Simulation summary

Within DFT (r2SCAN), YIr2In5 (Immm) is found to have an interband ε2 at 3 eV of 14 and an interband ε2 at 5 eV of 9.3.
Ba3Ga2Sn4 (C2/m) was studied in DFT (r2SCAN), where its interband ε2 at 0.5 eV equals 15, its interband ε2 at 0.75 eV equals 18, its interband ε2 at 1 eV equals 24, its interband ε2 at 1.25 eV equals 23, its interband ε2 at 1.5 eV equals 21 and its interband ε2 at 2 eV equals 22.
Within DFT (r2SCAN), WRh3Ga2 (P4/mmm) is found to have an interband ε2 at 3 eV of 18 and an interband ε2 at 5 eV of 9.9.
Y2Ni3AgGe4 (P-4m2) was studied in DFT (r2SCAN), where its interband ε2 at 0.5 eV equals 35, its interband ε2 at 0.75 eV equals 32, its interband ε2 at 1 eV equals 28, its interband ε2 at 1.25 eV equals 23, its interband ε2 at 1.5 eV equals 18 and its interband ε2 at 2 eV equals 12.
Fe2Ni2Ga (R-3m) was studied in DFT (r2SCAN), where its interband ε2 at 0.5 eV equals 57, its interband ε2 at 0.75 eV equals 27, its interband ε2 at 1 eV equals 18, its interband ε2 at 1.25 eV equals 14, its interband ε2 at 1.5 eV equals 13 and its interband ε2 at 2 eV equals 17.
CaScIn2 (P4/mmm) was studied in DFT (r2SCAN), where its interband ε2 at 3 eV equals 12 and its interband ε2 at 5 eV equals 6.5.
Within r2SCAN+rVV10, Ca2In2Bi3 (C2/m) is found to have an interband ε2 at 3 eV of 15 and an interband ε2 at 5 eV of 7.8.
Within r2SCAN+rVV10, PrTe2Se (Cmcm) is found to have an interband ε2 at 0.5 eV of 12, an interband ε2 at 0.75 eV of 21, an interband ε2 at 1 eV of 7.4, an interband ε2 at 1.25 eV of 3.9, an interband ε2 at 1.5 eV of 2.5 and an interband ε2 at 2 eV of 1.7.
Within DFT (r2SCAN), Cr3AlC (Pm-3m) is found to have an interband ε2 at 0.5 eV of 5.5, an interband ε2 at 0.75 eV of 18, an interband ε2 at 1 eV of 13, an interband ε2 at 1.25 eV of 9.2, an interband ε2 at 1.5 eV of 22 and an interband ε2 at 2 eV of 20.
Within DFT (r2SCAN), TaFe2Ru (P4mm) is found to have an interband ε2 at 3 eV of 21 and an interband ε2 at 5 eV of 13.
Mg2Ni3Zn (R-3m) was studied in DFT (r2SCAN), where its interband ε2 at 0.5 eV equals 65, its interband ε2 at 0.75 eV equals 62, its interband ε2 at 1 eV equals 45, its interband ε2 at 1.25 eV equals 32, its interband ε2 at 1.5 eV equals 24 and its interband ε2 at 2 eV equals 14.
Within DFT (r2SCAN), HfFe6Ge6-type LuV6Sn6 is found to have an interband ε2 at 3 eV of 14 and an interband ε2 at 5 eV of 14.
YMg11Pt (C2/m) was studied in DFT (r2SCAN), where its interband ε2 at 3 eV equals 8.0 and its interband ε2 at 5 eV equals 2.3.
LaSc5Al4 (P4/mmm) was studied in DFT (r2SCAN), where its interband ε2 at 3 eV equals 12 and its interband ε2 at 5 eV equals 5.3.
Ba2Sr2Ga3 (C2/m) was studied in DFT (r2SCAN), where its interband ε2 at 0.5 eV equals 45, its interband ε2 at 0.75 eV equals 36, its interband ε2 at 1 eV equals 27, its interband ε2 at 1.25 eV equals 22, its interband ε2 at 1.5 eV equals 19 and its interband ε2 at 2 eV equals 12.
Within DFT (r2SCAN), W3Ge (Pm-3n) is found to have an interband ε2 at 3 eV of 27 and an interband ε2 at 5 eV of 15.
Within DFT (r2SCAN), YSc2P3 (Immm) is found to have an interband ε2 at 3 eV of 11 and an interband ε2 at 5 eV of 8.5.
Pd8Ge2Se (C2/m) was studied in DFT (r2SCAN), where its interband ε2 at 0.5 eV equals 78, its interband ε2 at 0.75 eV equals 40, its interband ε2 at 1 eV equals 26, its interband ε2 at 1.25 eV equals 23, its interband ε2 at 1.5 eV equals 22 and its interband ε2 at 2 eV equals 18.
Within DFT (r2SCAN), Sc2Mo2Ge2C (C2/m) is found to have an interband ε2 at 3 eV of 17 and an interband ε2 at 5 eV of 11.
MgPd2Ga2 (C2/c) was studied in DFT (r2SCAN), where its interband ε2 at 0.5 eV equals 88, its interband ε2 at 0.75 eV equals 71, its interband ε2 at 1 eV equals 43, its interband ε2 at 1.25 eV equals 35, its interband ε2 at 1.5 eV equals 21 and its interband ε2 at 2 eV equals 13.
Within DFT (r2SCAN), Hf2Au6Zn (C2/m) is found to have an interband ε2 at 3 eV of 15 and an interband ε2 at 5 eV of 9.4.
Within DFT (r2SCAN), MgHfPt (P4/nmm) is found to have an interband ε2 at 0.5 eV of 56, an interband ε2 at 0.75 eV of 40, an interband ε2 at 1 eV of 32, an interband ε2 at 1.25 eV of 38, an interband ε2 at 1.5 eV of 28 and an interband ε2 at 2 eV of 24.
Within DFT (r2SCAN), NiPt2Zn8 (Immm) is found to have an interband ε2 at 0.5 eV of 70, an interband ε2 at 0.75 eV of 51, an interband ε2 at 1 eV of 31, an interband ε2 at 1.25 eV of 24, an interband ε2 at 1.5 eV of 34 and an interband ε2 at 2 eV of 18.
Nb5GaP2 (I4/mcm) was studied in DFT (r2SCAN), where its interband ε2 at 0.5 eV equals 76, its interband ε2 at 0.75 eV equals 49, its interband ε2 at 1 eV equals 34, its interband ε2 at 1.25 eV equals 29, its interband ε2 at 1.5 eV equals 27 and its interband ε2 at 2 eV equals 22.
Sc3AlB4 (Pmmm) was studied in DFT (r2SCAN), where its interband ε2 at 0.5 eV equals 31, its interband ε2 at 0.75 eV equals 24, its interband ε2 at 1 eV equals 20, its interband ε2 at 1.25 eV equals 19, its interband ε2 at 1.5 eV equals 15 and its interband ε2 at 2 eV equals 13.
Ba2MgAg4Sn3 (P-4m2) was studied in DFT (r2SCAN), where its interband ε2 at 0.5 eV equals 57, its interband ε2 at 0.75 eV equals 35, its interband ε2 at 1 eV equals 25, its interband ε2 at 1.25 eV equals 20, its interband ε2 at 1.5 eV equals 18 and its interband ε2 at 2 eV equals 12.
Mg2NiIn2 (I4_1/amd) was studied in DFT (r2SCAN), where its interband ε2 at 0.5 eV equals 80, its interband ε2 at 0.75 eV equals 38, its interband ε2 at 1 eV equals 27, its interband ε2 at 1.25 eV equals 26, its interband ε2 at 1.5 eV equals 18 and its interband ε2 at 2 eV equals 19.
PuGa2 (P6/mmm) was studied in DFT (r2SCAN), where its interband ε2 at 0.5 eV equals 23, its interband ε2 at 0.75 eV equals 22, its interband ε2 at 1 eV equals 19, its interband ε2 at 1.25 eV equals 21, its interband ε2 at 1.5 eV equals 21 and its interband ε2 at 2 eV equals 13.
HfPt6Sb (P4/mmm) was studied in DFT (r2SCAN), where its interband ε2 at 0.5 eV equals 22, its interband ε2 at 0.75 eV equals 19, its interband ε2 at 1 eV equals 22, its interband ε2 at 1.25 eV equals 23, its interband ε2 at 1.5 eV equals 27 and its interband ε2 at 2 eV equals 28.
Y2ZrCu (P4/mmm) was studied in DFT (r2SCAN), where its interband ε2 at 0.5 eV equals 57, its interband ε2 at 0.75 eV equals 49, its interband ε2 at 1 eV equals 42, its interband ε2 at 1.25 eV equals 37, its interband ε2 at 1.5 eV equals 25 and its interband ε2 at 2 eV equals 19.
Sr2Zn3 (Cmce) was studied in DFT (r2SCAN), where its interband ε2 at 3 eV equals 6.6 and its interband ε2 at 5 eV equals 3.4.
Within DFT (r2SCAN), Y4NiAl (F-43m) is found to have an interband ε2 at 3 eV of 12 and an interband ε2 at 5 eV of 6.6.